formula; space group; system; functional; remark; result
rhombohedral AgCu3Ni2Sn2 (11-20) surface; R-3m; t_film = 6.4 Å; r2SCAN; -; work function 4.61 eV
Pd5Au; C2/m; (010) surface, 12.4 Å film; optB88-vdW; doubtful; density of states within about 0.2 eV of the Fermi level 2.026 states/eV per atom